First-principles data

Q: What does DFT (r2SCAN) give for tetragonal Li4LaBi2 [P4_2/mnm]?
A: The energy of formation is -0.73 eV per atom.

Task: estimate the DFT (r2SCAN) result for monoclinic Rb3Dy2HoO6 [C2/m].
Answer: energy of formation -2.98 eV per atom

Task: estimate the r2SCAN+rVV10 result for monoclinic Na3LiHf2Te6 [C2/m].
Answer: energy of formation -1.09 eV per atom

Q: What does r2SCAN+U give for BiCu(PO4)2 [P21/m]?
A: The energy of formation is -1.87 eV per atom.

Q: What does DFT (r2SCAN) give for orthorhombic Pd3PtSb2 [Cmc2_1]?
A: The energy of formation is -0.43 eV per atom.

Q: What does DFT (r2SCAN) give for tetragonal FeNi9Sn2 [P4/mmm]?
A: The energy of formation is -0.12 eV per atom.

Task: estimate the DFT (r2SCAN) result for rhombohedral Sc4Cu2GaAl [R-3m].
Answer: energy of formation -0.43 eV per atom

Q: What does r2SCAN+U give for monoclinic Cu3V4O12 [Cm]?
A: The energy of formation is -1.86 eV per atom.

Task: estimate the DFT (r2SCAN) result for tetragonal K2(N3)Br [P4/mbm].
Answer: energy of formation -0.78 eV per atom

Q: What does DFT (r2SCAN) give for trigonal tetrasodium uranyl tricarbonate (Na4UO2(CO3)3) [P-3c1]?
A: The energy of formation is -2.16 eV per atom.

Task: estimate the DFT (r2SCAN) result for Ni13Ga5 [C2/m].
Answer: energy of formation -0.27 eV per atom

Task: estimate the DFT (r2SCAN) result for ScMgIn6 [P4/mmm].
Answer: energy of formation -0.20 eV per atom